tetragonal Mg3LaSc2 (space group P4/mmm) by HSE12+SOC -> volume per atom 26 Å³ per atom
orthorhombic InAl5NAs5 (space group Pmm2) by PBEsol -> theoretical direct gap Eg,dir 0.665 eV
tetragonal AgSbF4 (space group P4/mmm) by r2SCAN -> volume per atom 14 Å³ per atom
rhombohedral ordered SnS0.6Se0.2Te0.2 (space group R3m) by SevenNet-l3i5 (machine-learned potential) -> lowest ω_opt(Γ) (< 0 if imaginary) 31.41 1/cm
rhombohedral Pb2CaB6O12 (space group R-3) by r2SCAN+rVV10 (remark: doubtful) -> CBM effective mass 2.68 mₑ
Mg4CdSe2Te3 (space group R3m) by PBEsol -> CBM effective mass 0.16 mₑ
rhombohedral ZrRh4Ga3 (space group R-3m) by r2SCAN -> volume per atom 15 Å³ per atom
NbWMoS6 (space group Cm) by rVV10 -> E_f -1.0 eV per atom
orthorhombic Y5ScAl2O2 (space group Amm2) by MACE-MPA-0 (machine-learned potential) -> modulus of rigidity (Hill average) 43.34 GPa, Young's modulus (Voigt–Reuss–Hill average) 108.0 GPa, Poisson's ratio (Hill) 0.246, vL (polycrystal) 5.293 km/s, speed of sound (shear waves, polycrystal) 3.071 km/s, elastic-constant Debye temperature TD 369.0 K
monoclinic MoNb2Si3Ge3 (space group C2) by SevenNet-l3i5 (machine-learned potential) -> modulus of rigidity (Hill average) 67.92 GPa, Young's modulus (Voigt–Reuss–Hill average) 176.1 GPa, Poisson's ratio (Hill) 0.297, vL (polycrystal) 5.776 km/s, speed of sound (shear waves, polycrystal) 3.106 km/s, elastic-constant Debye temperature TD 415.8 K
orthorhombic Mo2CuCo5 (space group Amm2) by r2SCAN (remark: doubtful: a missing or small moment may come from starting with too little spin, or none) -> volume per atom 11 Å³ per atom
tetragonal Zn4O3S (space group I-42m) by SG4 -> bulk modulus 121 GPa
hexagonal CsMnBr3 (space group P63/mmc) by r2SCAN (remark: not the ground state; doubtful) -> hole eff. mass (directional harmonic avg.) 1.222 mₑ
hexagonal PuNi5 (space group P6/mmm) by mBEEF -> magnetization M 1.0 μB/atom
orthorhombic InBi2Te4 (space group Pbam) by PBEsol -> E_f -0.1 eV per atom
monoclinic VW2 (space group P21/m) by SCAN (remark: doubtful: it includes the strain energy of another functional's geometry) -> E_f -0.1 eV per atom